First-principles data

pristine (001) facet of m-HfO2, O atom (in ClMoO2; bonded to Mo, and to Hf of the surface) of reacted MoO2Cl2 (split into ClMoO2 (on Hf and O) and Cl (on Hf)), coverage 0.95 per nm² by r2SCAN ΔSCF on r2SCAN+rVV10 geometries (remark: its lab check passed, but had no case like this; the surface is metastable, as it has a lower form; other products may be lower) -> O 1s XPS binding energy referred to the vacuum level of the surface before adsorption and calibrated to a single measured peak 536.27 eV, ΔE_B(O 1s) relative to the substrate line 0.22 eV, O 1s XPS shift due to initial-state effects, measured from the substrate's own peak 0.33 eV, final-state (screening) contribution to the O 1s binding energy shift from the substrate line -0.11 eV
β-trisilicon tetranitride (P63/m, hexagonal), (C_{N} + C_{Si}) complex, charge 0, Cs symmetry, atom: the defect's C nearest to N, with 3 N and 1 C as neighbours by r²SCAN -> on-site force constant along the stiffest axis (all other atoms fixed) 31.6 eV/Å², second-largest eigenvalue of the single-atom Hessian (all other atoms frozen) 24.3 eV/Å², on-site IFC (softest axis, other atoms fixed) 23.2 eV/Å²